According to LDA, MoNiAl in No. 187 (remark: doubtful) has a total magnetic moment per atom of 0.0 Bohr magnetons per atom.
According to PET-MAD-S 1.6 (machine-learned potential), In3BP4 in No. 25 (remark: without LO-TO splitting) has a highest-frequency Γ mode without LO–TO splitting of 642 1/cm.